Simulation summary

A Rh-on-Mg substitution in MgO (charge +1, atom: Mg with 6 O at 2.07 to 2.15 Å, 4.2 Å from the defect) was studied in PBEsol ΔSCF on r2SCAN geometries (remark: such values missed their lab check, which had only other elements; the frozen core may make Mg's shifts 10 to 20% too large), where its Mg 2p core-level shift relative to the perfect crystal equals 0.42 eV.